Relaxed structures from a DFT study of these cases:
- N on O's site with added H near the interface of amorphous Al2O3 on β-Ga2O3(-201)
- N on O's site near the interface of amorphous Al2O3 on β-Ga2O3(-201)

They can include metastable forms and reference structures, such as a clean host or a free molecule. Learned potentials proposed many of the starting structures, and made any amorphous part.

A periodic cell (Al48Ga60HNO161, charge +2), relaxed in r2SCAN:
271
Lattice="10.5862 0 0 0.3246 10.5813 0 0 0 25.3893" pbc="T T T"
Al 0.452 9.94 0.027
Ga 5.963 8.686 0.128
Ga 3.672 6.669 0.212
Ga 9.876 2.261 0.345
Ga 7.82 0.148 0.42
Ga 1.688 4.239 0.443
O 3.375 4.866 0.817
O 5.44 6.951 0.788
O 7.599 9.079 1.038
O 0.981 2.677 1.091
O 0.392 5.515 1.076
O 4.757 9.961 1.105
O 9.585 0.474 1.178
O 3.883 1.919 1.242
O 6.207 4.023 1.159
O 8.384 6.136 1.163
O 6.652 1.438 1.27
O 2.605 7.701 1.281
O 10.483 8.494 1.305
O 1.842 10.439 1.316
O 8.82 3.385 1.422
Ga 6.456 5.89 2.01
Ga 4.344 3.769 2.075
Ga 2.077 1.606 2.229
Ga 1.036 7.192 2.236
Ga 8.69 8.023 2.179
Ga 3.209 9.283 2.161
Ga 5.066 0.8 2.417
Ga 7.272 2.901 2.477
Ga 9.387 4.948 2.474
Ga 10.843 10.12 2.626
O 4.942 5.312 3.127
O 2.772 3.212 3.16
O 7.122 7.36 3.158
O 3.316 0.396 3.303
O 5.516 2.531 3.342
O 9.894 6.714 3.262
O 7.672 4.637 3.36
O 2.069 6.04 3.424
O 4.281 8.199 3.417
O 1.488 8.839 3.404
O 0.624 1.085 3.5
O 9.263 9.445 3.453
O 6.447 10.263 3.513
O 8.315 1.779 3.629
O 10.516 3.943 3.598
Ga 3.783 6.503 3.936
Ga 1.669 4.362 4.044
Ga 5.984 8.538 3.998
Ga 7.793 0.096 4.131
Ga 10.006 2.272 4.151
Ga 9.759 6.889 5.125
Ga 3.196 0.537 5.156
Ga 5.39 2.659 5.191
Ga 7.556 4.788 5.192
Ga 1.384 8.969 5.239
O 4.898 0.977 5.737
O 0.85 7.293 5.744
O 7.08 3.113 5.804
O 9.251 5.219 5.766
O 3.065 9.452 5.76
O 4.225 3.85 5.925
O 1.51 4.492 5.92
O 6.408 5.977 5.937
O 3.661 6.62 5.854
O 8.61 8.067 5.929
O 5.859 8.725 5.891
O 7.687 0.257 5.984
O 2.056 1.732 5.971
O 9.842 2.437 6.023
O 10.794 10.187 5.977
Ga 8.097 1.954 6.938
Ga 10.39 4.176 6.898
Ga 4.834 5.405 6.906
Ga 7.046 7.52 6.927
Ga 4.101 8.365 6.934
Ga 0.518 1.135 6.995
Ga 2.703 3.256 6.97
Ga 1.915 6.26 6.953
Ga 9.248 9.573 6.971
Ga 6.25 10.479 6.974
O 9.331 0.8 7.992
O 6.573 1.459 8.021
O 0.887 2.911 8.007
O 3.101 5.022 7.974
O 0.356 5.664 7.986
O 5.285 7.129 7.969
O 2.546 7.782 7.965
O 7.471 9.247 7.979
O 4.727 9.89 7.989
O 8.68 3.635 8.138
O 1.553 0.064 8.22
O 3.726 2.188 8.205
O 5.856 4.331 8.179
O 8.094 6.471 8.184
O 10.289 8.527 8.211
Ga 3.251 0.5 8.772
Ga 5.4 2.652 8.785
Ga 7.419 4.938 8.841
Ga 9.797 6.853 8.788
Ga 1.4 8.959 8.78
H 9.083 3.334 8.971
Ga 2.997 5.154 9.845
Ga 5.157 7.269 9.838
Ga 7.349 9.352 9.846
Ga 9.246 0.831 9.856
Ga 0.847 3.011 9.886
O 0.354 1.314 10.396
O 2.533 3.463 10.402
O 4.688 5.587 10.424
O 6.861 7.672 10.408
O 9.06 9.745 10.399
O 3.139 0.637 10.63
N 8.088 2.096 10.643
O 5.314 2.786 10.644
O 10.217 4.212 10.587
O 1.83 6.33 10.644
O 3.993 8.443 10.609
O 1.263 9.077 10.636
O 6.183 10.552 10.601
O 7.451 4.925 10.681
O 9.667 6.966 10.652
Ga 1.374 0.255 11.645
Ga 6.477 1.511 11.635
Ga 4.647 9.971 11.622
Ga 3.546 2.399 11.671
Ga 8.659 3.691 11.694
Ga 5.688 4.539 11.739
Ga 0.266 5.751 11.658
Ga 7.879 6.644 11.724
Ga 2.457 7.859 11.66
Ga 10.099 8.71 11.674
O 1.993 1.801 12.638
O 10.713 10.27 12.63
O 4.751 1.172 12.706
O 4.124 3.95 12.671
O 6.322 6.075 12.721
O 8.535 8.165 12.672
O 2.888 9.603 12.671
O 7.529 0.439 12.836
O 9.71 2.556 12.823
O 6.924 3.327 12.755
O 1.291 4.661 12.829
O 9.119 5.394 12.762
O 0.691 7.518 12.777
O 5.684 8.905 12.83
O 3.461 6.834 12.939
Ga 9.229 0.874 13.366
Ga 0.827 2.987 13.39
Ga 7.367 9.341 13.418
Ga 2.953 5.144 13.453
Ga 5.149 7.273 13.478
Al 2.806 9.729 14.442
Al 4.678 1.211 14.513
Al 6.888 3.382 14.55
Al 9.145 5.485 14.6
Al 0.571 7.634 14.595
O 4.465 10.154 14.944
O 6.306 1.754 14.997
O 8.555 3.862 15.079
O 0.196 5.966 15.109
O 1.304 0.238 15.151
O 9.088 0.973 15.195
O 0.735 2.905 15.215
O 5.665 4.529 15.225
O 2.175 8.229 15.153
O 2.875 5.038 15.259
O 8.018 6.671 15.315
O 5.333 7.374 15.319
O 7.272 9.49 15.257
O 3.533 2.305 15.351
O 9.997 8.75 15.395
Al 6.435 6.074 15.93
Al 1.868 1.713 16.006
Al 7.318 0.669 16.105
Al 4.067 3.893 16.098
Al 9.649 2.726 16.222
Al 5.572 9.05 16.169
Al 10.51 10.345 16.176
Al 1.369 5.153 16.443
Al 8.47 8.282 16.421
Al 2.355 8.303 16.955
O 5.67 0.127 17.082
O 0.113 1.367 17.129
O 7.973 2.242 17.078
O 10.493 4.169 17.187
O 8.734 10.189 17.238
O 1.521 6.777 17.343
O 6.755 8.071 17.337
O 3.957 9.051 17.256
O 2.667 4.167 17.424
O 6.936 5.244 17.399
O 2.617 1.036 17.546
O 1.045 9.444 17.467
O 5.109 3.491 17.685
O 9.322 7.191 17.704
Al 4.104 0.14 17.916
Al 6.985 3.409 18.094
Al 1.096 0.427 18.279
Al 8.216 5.943 18.369
Al 3.817 4.109 18.729
Al 0.344 7.417 18.676
Al 7.768 0.504 18.785
Al 10.222 4.105 18.92
O 8.469 4.248 18.986
Al 6.614 8.258 19.112
O 6.638 1.901 19.191
O 10.696 5.756 19.558
O 2.07 7.904 19.636
O 4.364 0.441 19.667
O 4.165 5.562 19.66
O 7.482 6.803 19.725
O 4.908 8.336 19.71
O 7.534 9.624 19.71
O 9.127 0.688 19.892
O 0.458 2.873 19.869
O 10.266 8.606 19.92
O 1.125 0.176 19.955
O 3.479 2.935 20.008
Al 3.588 7.173 20.115
Al 5.195 2.058 20.285
Al 1.935 3.078 20.829
Al 4.41 9.709 20.799
Al 10.539 1.288 20.928
Al 1.222 9.105 20.878
Al 9.008 9.597 20.91
O 5.804 3.713 20.961
Al 5.019 5.301 21.336
Al 0.317 5.82 21.308
Al 7.974 6.491 21.401
O 1.657 4.667 21.675
O 9.233 5.241 21.841
O 4.07 6.862 21.802
O 2.902 9.436 21.766
O 8.63 8.034 21.936
O 10.579 10.242 21.921
O 5.377 1.473 21.981
O 1.557 1.824 21.96
O 0.875 7.348 21.988
O 6.393 6.237 22.075
O 5.536 9.313 22.089
O 9.478 2.208 22.223
O 8.126 10.568 22.31
Al 6.141 0.07 22.755
Al 5.596 3.131 22.768
O 4.28 4.402 22.755
Al 5.469 7.638 22.832
Al 8.878 3.741 22.898
Al 9.243 0.648 23.228
Al 2.644 4.762 23.175
O 7.182 3.702 23.487
Al 3.095 9.412 23.563
Al 1.733 1.72 23.688
Al 0.967 7.375 23.732
Al 8.614 8.274 23.698
O 6.905 7.955 23.997
O 3.048 0.532 24.106
O 2.056 3.408 24.153
O 2.179 6.138 24.208
O 9.858 7.031 24.24
O 4.255 8.157 24.191
O 1.513 8.958 24.257
O 0.225 1.031 24.356
O 5.264 2.416 24.413
O 9.745 4.133 24.412
O 9.397 9.725 24.401
O 6.196 10.497 24.51
O 8.252 1.672 24.675
Al 6.813 2.882 25.146
Al 4.482 0.97 25.151
Al 9.578 5.648 25.299

A periodic cell (Al48Ga60HNO161), relaxed in r2SCAN:
271
Lattice="10.5862 0 0 0.3246 10.5813 0 0 0 25.3893" pbc="T T T"
Al 0.461 9.934 0.024
Ga 5.97 8.679 0.121
Ga 3.681 6.655 0.21
Ga 9.879 2.254 0.342
Ga 7.829 0.142 0.414
Ga 1.691 4.234 0.44
O 3.38 4.854 0.819
O 5.45 6.938 0.782
O 7.604 9.074 1.033
O 0.984 2.671 1.083
O 0.399 5.516 1.067
O 4.763 9.948 1.098
O 9.592 0.467 1.175
O 3.88 1.908 1.233
O 6.206 4.017 1.156
O 8.389 6.133 1.157
O 6.651 1.43 1.26
O 2.612 7.689 1.275
O 10.49 8.489 1.303
O 1.85 10.427 1.307
O 8.813 3.385 1.403
Ga 6.458 5.881 2.017
Ga 4.342 3.758 2.082
Ga 2.08 1.597 2.224
Ga 1.043 7.181 2.235
Ga 8.693 8.021 2.178
Ga 3.215 9.27 2.159
Ga 5.069 0.787 2.411
Ga 7.27 2.896 2.475
Ga 9.384 4.945 2.47
Ga 10.846 10.107 2.624
O 4.943 5.303 3.127
O 2.767 3.206 3.159
O 7.124 7.355 3.151
O 3.319 0.379 3.291
O 5.504 2.521 3.327
O 9.899 6.713 3.252
O 7.669 4.637 3.351
O 2.078 6.026 3.42
O 4.292 8.181 3.41
O 1.498 8.825 3.394
O 9.261 9.442 3.445
O 0.632 1.075 3.478
O 6.454 10.248 3.5
O 8.328 1.763 3.587
O 10.528 3.93 3.558
Ga 3.789 6.49 3.953
Ga 5.99 8.528 4.011
Ga 7.793 0.098 4.138
Ga 10.012 2.265 4.131
Ga 1.665 4.354 4.067
Ga 3.204 0.517 5.148
Ga 9.762 6.875 5.123
Ga 5.374 2.651 5.185
Ga 7.561 4.775 5.199
Ga 1.399 8.94 5.233
O 4.902 0.959 5.712
O 7.074 3.086 5.733
O 9.268 5.203 5.721
O 0.859 7.269 5.73
O 3.08 9.427 5.741
O 2.071 1.72 5.944
O 4.223 3.844 5.934
O 1.498 4.486 5.93
O 6.411 5.966 5.938
O 3.671 6.604 5.86
O 8.608 8.05 5.928
O 5.867 8.708 5.893
O 10.805 10.159 5.937
O 7.684 0.257 5.976
O 9.877 2.396 5.976
Ga 0.52 1.126 6.945
Ga 4.855 5.384 6.938
Ga 4.108 8.351 6.938
Ga 9.246 9.576 6.946
Ga 8.107 2.031 6.978
Ga 2.68 3.253 6.972
Ga 10.293 4.14 6.982
Ga 1.905 6.229 6.953
Ga 7.057 7.492 6.955
Ga 6.263 10.483 6.969
O 9.341 0.756 7.918
O 6.561 1.449 8.001
O 0.919 2.896 7.983
O 8.73 3.562 8.007
O 3.111 5.021 7.983
O 0.353 5.657 7.999
O 5.284 7.124 7.972
O 2.537 7.774 7.951
O 7.469 9.233 7.977
O 4.723 9.892 7.975
O 1.552 0.054 8.187
O 3.726 2.185 8.194
O 5.898 4.32 8.198
O 8.096 6.426 8.201
O 10.286 8.518 8.189
Ga 3.241 0.502 8.759
Ga 5.402 2.648 8.777
Ga 7.581 4.768 8.792
Ga 9.787 6.852 8.789
Ga 1.392 8.956 8.765
Ga 9.24 0.869 9.738
Ga 0.787 3.041 9.849
Ga 5.175 7.253 9.841
Ga 7.357 9.368 9.845
Ga 2.985 5.153 9.855
O 0.337 1.333 10.363
O 2.492 3.469 10.391
O 4.678 5.586 10.429
O 6.867 7.689 10.409
O 9.068 9.782 10.37
O 3.128 0.638 10.619
O 5.284 2.78 10.64
O 10.241 4.255 10.633
O 4.004 8.437 10.61
O 1.261 9.091 10.625
O 6.176 10.551 10.609
N 8.127 2.032 10.728
O 7.469 4.914 10.658
O 1.835 6.346 10.655
O 9.673 6.99 10.654
H 8.595 1.573 11.505
Ga 1.355 0.285 11.617
Ga 6.446 1.519 11.635
Ga 4.637 9.974 11.62
Ga 3.527 2.42 11.652
Ga 8.676 3.706 11.66
Ga 5.7 4.535 11.716
Ga 0.273 5.775 11.681
Ga 7.886 6.644 11.7
Ga 2.457 7.876 11.658
Ga 10.085 8.741 11.653
O 1.983 1.816 12.631
O 10.704 10.294 12.623
O 4.736 1.181 12.708
O 4.12 3.963 12.661
O 6.322 6.085 12.698
O 8.528 8.182 12.656
O 2.875 9.617 12.664
O 6.911 3.334 12.753
O 9.114 5.418 12.769
O 0.684 7.542 12.779
O 5.681 8.919 12.838
O 7.526 0.454 12.887
O 9.714 2.584 12.885
O 1.299 4.688 12.859
O 3.46 6.854 12.949
Ga 9.244 0.884 13.424
Ga 0.83 3.008 13.406
Ga 7.368 9.353 13.424
Ga 2.967 5.159 13.461
Ga 5.158 7.279 13.468
Al 2.789 9.745 14.436
Al 4.67 1.22 14.515
Al 6.879 3.393 14.542
Al 9.133 5.496 14.598
Al 0.559 7.649 14.597
O 4.449 10.162 14.94
O 6.294 1.769 15.013
O 1.293 0.261 15.147
O 8.539 3.88 15.091
O 0.183 5.98 15.113
O 9.088 0.991 15.234
O 0.748 2.935 15.239
O 5.658 4.542 15.217
O 2.161 8.246 15.156
O 2.88 5.059 15.27
O 8.009 6.683 15.315
O 5.328 7.38 15.315
O 7.263 9.489 15.267
O 3.526 2.317 15.353
O 9.986 8.765 15.401
Al 6.429 6.08 15.93
Al 1.86 1.725 16.018
Al 7.297 0.679 16.131
Al 4.062 3.904 16.1
Al 9.639 2.741 16.23
Al 5.56 9.057 16.166
Al 10.494 10.354 16.208
Al 1.354 5.155 16.443
Al 8.455 8.295 16.428
Al 2.341 8.312 16.962
O 5.646 0.129 17.068
O 0.114 1.383 17.143
O 7.971 2.256 17.087
O 10.469 4.185 17.195
O 8.721 10.199 17.248
O 1.503 6.785 17.342
O 6.743 8.075 17.34
O 3.949 9.051 17.258
O 2.642 4.168 17.43
O 6.929 5.248 17.399
O 1.044 9.462 17.46
O 2.612 1.041 17.551
O 5.09 3.513 17.669
O 9.309 7.191 17.704
Al 4.095 0.141 17.921
Al 6.968 3.405 18.101
Al 1.088 0.433 18.296
Al 8.209 5.942 18.366
Al 3.804 4.109 18.725
Al 0.327 7.419 18.69
Al 7.79 0.541 18.825
Al 10.212 4.103 18.927
O 8.459 4.254 18.997
Al 6.624 8.269 19.114
O 6.616 1.911 19.177
O 10.703 5.745 19.559
O 2.099 7.901 19.626
O 4.363 0.438 19.671
O 4.169 5.556 19.661
O 7.479 6.805 19.723
O 4.919 8.335 19.712
O 7.538 9.632 19.71
O 9.141 0.685 19.895
O 0.461 2.87 19.863
O 10.297 8.582 19.923
O 1.168 0.169 19.963
O 3.482 2.934 20.005
Al 3.604 7.17 20.113
Al 5.207 2.06 20.284
Al 1.936 3.064 20.825
Al 4.408 9.706 20.798
Al 10.526 1.27 20.905
Al 1.227 9.098 20.853
Al 9.052 9.601 20.866
O 5.81 3.715 20.973
Al 5.027 5.294 21.34
Al 0.326 5.819 21.307
Al 7.985 6.491 21.395
O 1.663 4.655 21.673
O 9.24 5.235 21.839
O 4.085 6.856 21.801
O 2.911 9.42 21.772
O 8.642 8.028 21.926
O 10.598 10.235 21.924
O 5.39 1.47 21.981
O 1.571 1.819 21.959
O 0.903 7.322 22.002
O 6.406 6.233 22.077
O 5.541 9.31 22.086
O 9.494 2.206 22.238
O 8.14 10.547 22.319
Al 6.157 0.063 22.746
Al 5.606 3.131 22.765
O 4.29 4.406 22.771
Al 5.482 7.636 22.826
Al 8.89 3.732 22.896
Al 9.258 0.642 23.214
Al 2.648 4.754 23.173
O 7.193 3.7 23.492
Al 3.102 9.403 23.56
Al 1.738 1.713 23.681
Al 0.977 7.366 23.735
Al 8.624 8.285 23.675
O 6.916 7.956 23.993
O 3.055 0.524 24.103
O 2.062 3.4 24.153
O 2.191 6.126 24.216
O 9.864 7.035 24.238
O 4.266 8.15 24.189
O 1.524 8.947 24.262
O 0.236 1.022 24.359
O 5.272 2.414 24.411
O 9.756 4.139 24.407
O 9.41 9.722 24.403
O 6.2 10.493 24.502
O 8.258 1.667 24.676
Al 4.49 0.967 25.143
Al 6.822 2.877 25.146
Al 9.583 5.651 25.293

A periodic cell (Al48Ga60HNO161, charge +1, net moment 1 μB), relaxed in r2SCAN:
271
Lattice="10.5862 0 0 0.3246 10.5813 0 0 0 25.3893" pbc="T T T"
Al 0.44 9.94 0.031
Ga 5.946 8.687 0.134
Ga 3.658 6.667 0.228
Ga 9.857 2.258 0.346
Ga 7.802 0.152 0.422
Ga 1.676 4.233 0.465
O 3.364 4.863 0.814
O 5.427 6.949 0.783
O 7.595 9.074 1.02
O 0.968 2.661 1.074
O 0.385 5.512 1.072
O 4.748 9.964 1.1
O 9.571 0.473 1.163
O 3.865 1.919 1.241
O 6.184 4.03 1.164
O 8.374 6.137 1.159
O 6.637 1.448 1.255
O 2.586 7.707 1.277
O 10.471 8.499 1.3
O 1.829 10.436 1.308
O 8.782 3.396 1.385
Ga 6.439 5.89 2.023
Ga 4.326 3.77 2.089
Ga 2.061 1.606 2.236
Ga 8.676 8.03 2.188
Ga 3.194 9.283 2.171
Ga 1.023 7.197 2.25
Ga 5.048 0.801 2.428
Ga 7.254 2.906 2.488
Ga 9.364 4.955 2.482
Ga 10.826 10.12 2.63
O 4.923 5.316 3.128
O 7.104 7.367 3.148
O 2.742 3.223 3.151
O 3.3 0.39 3.3
O 5.489 2.53 3.333
O 9.882 6.725 3.257
O 7.654 4.644 3.356
O 2.061 6.037 3.42
O 4.275 8.193 3.409
O 1.475 8.84 3.403
O 9.241 9.457 3.444
O 0.61 1.085 3.481
O 6.446 10.26 3.5
O 8.317 1.769 3.588
O 10.508 3.931 3.558
Ga 3.771 6.503 3.958
Ga 5.973 8.541 4.015
Ga 1.643 4.367 4.071
Ga 7.78 0.108 4.158
Ga 9.996 2.271 4.155
Ga 9.749 6.891 5.136
Ga 3.185 0.527 5.162
Ga 5.367 2.656 5.195
Ga 7.552 4.779 5.208
Ga 1.377 8.959 5.249
O 4.889 0.965 5.715
O 7.067 3.09 5.738
O 9.259 5.214 5.724
O 0.848 7.281 5.736
O 3.065 9.434 5.747
O 4.211 3.849 5.935
O 1.48 4.495 5.933
O 6.404 5.977 5.939
O 3.66 6.613 5.862
O 8.603 8.076 5.935
O 5.857 8.722 5.895
O 7.678 0.276 5.998
O 2.044 1.725 5.952
O 9.856 2.401 6
O 10.786 10.176 5.963
Ga 4.841 5.398 6.929
Ga 7.049 7.511 6.946
Ga 4.097 8.361 6.944
Ga 0.497 1.135 6.984
Ga 8.101 2.034 6.998
Ga 2.66 3.261 6.963
Ga 10.275 4.151 6.996
Ga 1.893 6.238 6.959
Ga 9.237 9.597 6.984
Ga 6.252 10.499 6.983
O 9.328 0.77 7.997
O 6.531 1.482 8.003
O 0.902 2.903 7.994
O 8.696 3.594 8.011
O 3.1 5.025 7.983
O 0.344 5.664 8.004
O 5.282 7.135 7.972
O 2.532 7.778 7.957
O 7.464 9.248 7.989
O 4.715 9.9 7.979
O 1.543 0.058 8.206
O 3.691 2.192 8.193
O 5.875 4.345 8.2
O 8.091 6.462 8.202
O 10.283 8.527 8.21
Ga 3.234 0.504 8.766
Ga 5.353 2.677 8.767
Ga 7.553 4.821 8.783
Ga 9.787 6.859 8.799
Ga 1.392 8.957 8.777
H 7.69 2.489 9.719
Ga 5.188 7.247 9.841
Ga 9.274 0.841 9.867
Ga 0.807 3.03 9.858
Ga 2.995 5.146 9.854
Ga 7.375 9.349 9.855
O 0.374 1.326 10.409
O 2.508 3.463 10.406
O 4.685 5.583 10.438
O 6.878 7.675 10.428
O 9.08 9.75 10.416
O 3.147 0.631 10.627
N 8.062 2.1 10.576
O 5.292 2.777 10.638
O 10.25 4.235 10.633
O 4.022 8.431 10.614
O 1.281 9.079 10.639
O 6.201 10.543 10.609
O 7.478 4.907 10.659
O 1.845 6.332 10.66
O 9.684 6.973 10.665
Ga 1.392 0.265 11.642
Ga 6.502 1.507 11.625
Ga 8.692 3.646 11.646
Ga 4.665 9.969 11.612
Ga 3.553 2.408 11.656
Ga 5.716 4.524 11.712
Ga 0.282 5.749 11.677
Ga 7.907 6.618 11.711
Ga 2.479 7.859 11.654
Ga 10.112 8.71 11.677
O 10.735 10.27 12.64
O 4.765 1.168 12.702
O 2.02 1.798 12.659
O 6.938 3.311 12.747
O 4.147 3.948 12.675
O 6.343 6.061 12.717
O 8.55 8.154 12.681
O 2.909 9.604 12.674
O 7.544 0.441 12.844
O 9.732 2.57 12.845
O 9.136 5.396 12.776
O 0.71 7.521 12.784
O 5.692 8.913 12.848
O 1.314 4.676 12.864
O 3.477 6.843 12.953
Ga 9.245 0.887 13.347
Ga 0.843 2.993 13.388
Ga 7.386 9.342 13.402
Ga 2.986 5.144 13.455
Ga 5.176 7.265 13.462
Al 2.832 9.729 14.439
Al 4.697 1.218 14.495
Al 6.903 3.381 14.531
Al 9.162 5.479 14.596
Al 0.593 7.629 14.59
O 6.321 1.755 15.006
O 4.487 10.168 14.969
O 8.561 3.86 15.104
O 0.21 5.967 15.125
O 1.329 0.235 15.162
O 9.108 0.97 15.191
O 0.761 2.909 15.225
O 5.684 4.521 15.23
O 2.196 8.23 15.155
O 2.903 5.048 15.268
O 8.039 6.666 15.326
O 5.357 7.372 15.314
O 7.29 9.488 15.255
O 3.559 2.308 15.354
O 10.022 8.744 15.397
Al 6.451 6.066 15.922
Al 1.898 1.72 15.994
Al 7.359 0.661 16.068
Al 4.087 3.896 16.097
Al 9.671 2.725 16.222
Al 5.6 9.044 16.163
Al 10.54 10.342 16.16
Al 1.385 5.151 16.44
Al 8.49 8.274 16.411
Al 2.377 8.298 16.949
O 5.727 0.116 17.129
O 0.125 1.362 17.131
O 7.988 2.21 17.107
O 10.506 4.169 17.197
O 8.759 10.173 17.229
O 6.77 8.066 17.339
O 3.981 9.05 17.26
O 2.677 4.159 17.426
O 6.939 5.244 17.404
O 1.541 6.777 17.356
O 2.643 1.037 17.545
O 1.071 9.438 17.467
O 5.121 3.483 17.7
O 9.332 7.191 17.706
Al 4.132 0.14 17.912
Al 6.997 3.405 18.099
Al 1.122 0.426 18.257
Al 8.219 5.949 18.366
Al 7.707 0.495 18.71
Al 3.823 4.109 18.73
Al 0.345 7.439 18.674
Al 10.23 4.123 18.924
O 8.476 4.256 18.99
Al 6.614 8.258 19.107
O 6.656 1.903 19.222
O 10.7 5.773 19.566
O 2.066 7.922 19.649
O 4.364 0.448 19.669
O 4.155 5.566 19.662
O 7.486 6.809 19.726
O 4.909 8.34 19.711
O 7.544 9.628 19.7
O 1.063 0.202 19.94
O 9.113 0.745 19.855
O 0.458 2.899 19.892
O 10.253 8.634 19.912
O 3.477 2.943 20.016
Al 3.583 7.18 20.114
Al 5.201 2.074 20.298
Al 1.941 3.104 20.843
Al 4.407 9.714 20.798
Al 1.197 9.103 20.883
Al 8.988 9.556 20.927
Al 10.561 1.323 20.96
O 5.802 3.725 20.974
Al 5.006 5.303 21.342
Al 0.309 5.834 21.315
Al 7.961 6.486 21.404
O 1.653 4.686 21.689
O 9.225 5.244 21.84
O 4.06 6.872 21.8
O 2.887 9.462 21.758
O 10.556 10.261 21.903
O 5.366 1.482 21.989
O 1.555 1.839 21.967
O 0.858 7.365 21.997
O 8.615 8.027 21.954
O 6.38 6.244 22.075
O 5.532 9.319 22.085
O 9.456 2.212 22.205
O 7.788 0.001 22.277
Al 6.133 0.079 22.755
Al 5.588 3.143 22.78
O 4.27 4.413 22.766
Al 5.456 7.646 22.836
Al 8.865 3.745 22.899
Al 9.223 0.65 23.228
Al 2.637 4.774 23.195
O 7.176 3.713 23.497
Al 3.084 9.424 23.562
Al 1.726 1.729 23.703
Al 0.957 7.382 23.742
Al 8.6 8.257 23.722
O 6.887 7.953 24.001
O 3.043 0.541 24.106
O 2.046 3.416 24.16
O 2.177 6.156 24.21
O 9.85 7.022 24.245
O 4.244 8.172 24.185
O 1.499 8.97 24.248
O 0.21 1.032 24.341
O 5.258 2.423 24.418
O 9.746 4.134 24.398
O 9.385 9.722 24.383
O 6.19 10.501 24.505
O 8.24 1.664 24.656
Al 4.479 0.975 25.16
Al 6.806 2.888 25.164
Al 9.57 5.636 25.306
